First-principles data

PBEsol predicts that a kink on the close-packed B-type step (triangular microfacet) on the (111) surface of cubic Co (Fm-3m, No. 225) (kinked (9 11 5) surface without reconstruction, kink separation 6.1 Å, terraces of width 7.1 Å, 6-coordinate cobalt atom counting bonds up to 2.94 Å) has a displacement Δz from the ideal bulk site along the outward normal of the vicinal surface of -0.15 Å, an average bond length change relative to bulk of -2.9 %, a centroid of the occupied d-projected DOS with respect to E_F of -2.04 eV and a site-resolved magnetic moment of 1.87 μ_B.